Computed values

According to HSE06 on r2SCAN geometries, an In atom (neighbours O at 2.10, 2.11, 2.17 and 2.41 Å; nearest metal Zn at 2.98 Å; 2.06 Å from the defect) with the most spin in its sphere at an O vacancy (charge +1; the missing O was bonded to 2 In and 1 Ga; nearest metals In at 2.1 Å, In at 2.2 Å, Ga at 3.0 Å, In at 3.2 Å and Ga at 3.5 Å) in amorphous InGaZnO4 (remark: a learned potential made the glass; it may ionize in a larger cell; this form is never the stable one in HSE06) has a s contribution to the local spin moment in the PAW sphere of 0.172 electrons, a p component of the local spin magnetization in the PAW sphere of 0.073 electrons and an atomic d spin population ρ_d within the PAW radius of 0.001 electrons.